First-principles data

## Mn2GaGe (#107)
DFT (r2SCAN) results
near-Fermi-level density of states (DOS, window half-width ≈ 0.2 eV): 0.507 states/eV per atom
average Fermi velocity: 5.435 10⁵ m/s
spin polarization near EF: -6.00 %
largest atomic spin magnetic moment: 3.561 μB

## gray antimony (Sb), +0.5% (11-20) biaxial strain
DFT (PBEsol) results
remark: doubtful: the k-mesh, or the interpolation on it, may be too coarse
near-Fermi-level density of states (DOS, window half-width ≈ 0.2 eV): 0.072 states/eV per atom

## Sc4S (#166)
DFT-LDA results
near-Fermi-level density of states (DOS, window half-width ≈ 0.2 eV): 1.421 states/eV per atom

## RhIn2 (#225)
PBEsol+SOC results
near-Fermi-level density of states (DOS, window half-width ≈ 0.2 eV): 0.528 states/eV per atom
average Fermi velocity: 8.179 10⁵ m/s

## cubic trivanadium silicide, -3% [110] uniaxial strain
DFT (PBEsol) results
near-Fermi-level density of states (DOS, window half-width ≈ 0.2 eV): 1.327 states/eV per atom
elastic strain energy: 3.431 meV per atom
σ (uniaxial, tension positive): -4.918 GPa

## TiNbRu4Al2 (#25)
DFT-LDA results
near-Fermi-level density of states (DOS, window half-width ≈ 0.2 eV): 0.705 states/eV per atom

## LuAl2Si2 (#164)
rev-vdW-DF2 results
near-Fermi-level density of states (DOS, window half-width ≈ 0.2 eV): 0.297 states/eV per atom

## LaZrBi (#129)
WC results
near-Fermi-level density of states (DOS, window half-width ≈ 0.2 eV): 1.012 states/eV per atom

## L12 Pt3Ni (#221)
r²SCAN+SOC results
remark: doubtful: the run may have ended in a false, metastable or unconverged electronic or spin state
near-Fermi-level density of states (DOS, window half-width ≈ 0.2 eV): 1.339 states/eV per atom
largest atomic spin magnetic moment: 0.971 μB
maximum magnitude of the site-projected orbital moment: 0.070 μB

## Zr3AlC (Pm-3m), on the lattice of Ti3AlC
LAK results
near-Fermi-level density of states (DOS, window half-width ≈ 0.2 eV): 0.293 states/eV per atom

## Mo2P3 (#187)
DFT-LDA results
near-Fermi-level density of states (DOS, window half-width ≈ 0.2 eV): 0.233 states/eV per atom

## LaFeGe3 (#107), -0.75% (001) biaxial strain
r²SCAN+SOC results
near-Fermi-level density of states (DOS, window half-width ≈ 0.2 eV): 0.476 states/eV per atom
elastic strain energy: 1.293 meV per atom
mean in-plane stress (negative in compression): -1.538 GPa

## InGa3P2Sb2 (#6)
DFT (r2SCAN) results
near-Fermi-level density of states (DOS, window half-width ≈ 0.2 eV): 0.021 states/eV per atom

## MgLaNi2P2 (P-3m1)
DFT-LDA results
near-Fermi-level density of states (DOS, window half-width ≈ 0.2 eV): 0.459 states/eV per atom

## TaVMoRu (#216)
hybrid DFT (HSE06) results
near-Fermi-level density of states (DOS, window half-width ≈ 0.2 eV): 0.270 states/eV per atom

## RhPd3 (#139), in the unit cell of RhCu3
vdW-DF2 results
near-Fermi-level density of states (DOS, window half-width ≈ 0.2 eV): 1.846 states/eV per atom
average Fermi velocity: 2.637 10⁵ m/s

## RuNi3Al4 (#123)
vdW-DF-cx results
near-Fermi-level density of states (DOS, window half-width ≈ 0.2 eV): 0.516 states/eV per atom

## LaAuZn2Sn (#107), in the unit cell of SrAuZn2Sn
DFT (r2SCAN) results
near-Fermi-level density of states (DOS, window half-width ≈ 0.2 eV): 0.395 states/eV per atom
direction-averaged ωp: 4.878 eV
free-carrier plasma energy in the ab plane: 4.902 eV
intraband plasma energy for polarisation parallel to the c axis: 4.828 eV
⟨ρλ⟩ (orientational average): 15.48 10⁻¹⁶ Ω m²
basal-plane ρλ: 14.58 10⁻¹⁶ Ω m²

## Sc5Co4Cu (#123)
AM05+SOC results
near-Fermi-level density of states (DOS, window half-width ≈ 0.2 eV): 0.532 states/eV per atom

## Ba3SrN4Cl2 (#1)
DFT (r2SCAN) results
near-Fermi-level density of states (DOS, window half-width ≈ 0.2 eV): 0.442 states/eV per atom

## W2MoCr (Fm-3m), on the lattice of V2MoCr
DFT (PBEsol) results
near-Fermi-level density of states (DOS, window half-width ≈ 0.2 eV): 0.486 states/eV per atom
average Fermi velocity: 4.192 10⁵ m/s
largest atomic spin magnetic moment: 0.000 μB

## nickel(II) telluride (#166)
rVV10 results
near-Fermi-level density of states (DOS, window half-width ≈ 0.2 eV): 0.748 states/eV per atom
average Fermi velocity: 4.614 10⁵ m/s

## Nb2RuMo (#12)
DFT (r2SCAN) results
near-Fermi-level density of states (DOS, window half-width ≈ 0.2 eV): 0.698 states/eV per atom
average Fermi velocity: 5.540 10⁵ m/s
direction-averaged ωp: 6.721 eV
⟨ρλ⟩ (orientational average): 7.378 10⁻¹⁶ Ω m²

## NbRu2Mo5 (#139)
DFT (r2SCAN) results
near-Fermi-level density of states (DOS, window half-width ≈ 0.2 eV): 1.176 states/eV per atom

## BaMgGa3 (#119)
HISS results
near-Fermi-level density of states (DOS, window half-width ≈ 0.2 eV): 0.279 states/eV per atom
Hill shear modulus: 37.90 GPa
VRH Young's modulus: 89.79 GPa
stiffness matrix element C11: 84.24 GPa
stiffness matrix element C12: 31.45 GPa
stiffness matrix element C13: 27.29 GPa

## Sc3Pb (#194)
DFT (PBEsol) results
near-Fermi-level density of states (DOS, window half-width ≈ 0.2 eV): 1.942 states/eV per atom
Hill shear modulus: 33.33 GPa
VRH Young's modulus: 85.94 GPa
stiffness matrix element C11: 101.7 GPa
stiffness matrix element C12: 51.08 GPa
stiffness matrix element C13: 47.30 GPa

## 3R-niobium disulfide, shear strain of +4.5% between the [11-20] and [0001] directions
DFT-LDA results
near-Fermi-level density of states (DOS, window half-width ≈ 0.2 eV): 0.940 states/eV per atom
average Fermi velocity: 2.307 10⁵ m/s

## D022 niobium trialuminide (#139)
DFT (PBEsol) results
near-Fermi-level density of states (DOS, window half-width ≈ 0.2 eV): 0.157 states/eV per atom
average Fermi velocity: 2.986 10⁵ m/s
Hill shear modulus: 111.1 GPa
VRH Young's modulus: 261.1 GPa
stiffness matrix element C11: 259.1 GPa
stiffness matrix element C12: 101.1 GPa

## NbCo2Zn (#225), -1.2% (001) biaxial strain
optB88-vdW results
near-Fermi-level density of states (DOS, window half-width ≈ 0.2 eV): 0.776 states/eV per atom
average Fermi velocity: 2.149 10⁵ m/s
spin polarization near EF: 37.47 %
largest atomic spin magnetic moment: 0.444 μB

## ScNi4Ga (#216)
SCAN results
near-Fermi-level density of states (DOS, window half-width ≈ 0.2 eV): 0.711 states/eV per atom

## Fe2PtPd (#123)
DFT-LDA results
near-Fermi-level density of states (DOS, window half-width ≈ 0.2 eV): 0.719 states/eV per atom
average Fermi velocity: 4.151 10⁵ m/s
spin polarization near EF: -26.51 %
largest atomic spin magnetic moment: 2.704 μB

## Rh2PdGa (#139)
hybrid DFT (HSE06) results
near-Fermi-level density of states (DOS, window half-width ≈ 0.2 eV): 0.900 states/eV per atom
average Fermi velocity: 3.105 10⁵ m/s